water-solvated [La(C3H2O4)(OH)(H2O)6] complex, distorted dodecahedral, singlet, ligand bound by 1 carboxyl O; ligand, in any protonation state: malonate by ωB97M-V/SMD//B3LYP-D4 with no outer waters → IAO charge on La 1.69 e, q_IAO(mal) -1.53 e, average intrinsic atomic orbital (IAO) charge per coordinated water molecule 0.08 e, IAO charge on the hydroxide ligand -0.61 e, charge of the most positive hydrogen atom in the intrinsic atomic orbital basis 0.426 e